Computed values

Crystal  Space group  Functional  Calculated band gap [eV]
Pb₃SnGe₄Te₈  R3m, rhombohedral  HSE06  0.7
C8H8BNF2  P21  HSE06  2.1
TaW6  R-3m  r2SCAN+D4  0.0
NaVMo₂Se₆  P6₃/mcm, hexagonal  HSE06  1.4
ordered Cu₂Cd₀.₅Zn₀.₅O₄  P2/c, monoclinic  HSE06  1.8
KNa3InGa3BiSb15  Pm  HSE06  0.7
(NF₃)₂·HF  C2, monoclinic  HSE06  8.9
Ag₂MgGeTe₄  R3̄m, rhombohedral  HSE06  0.0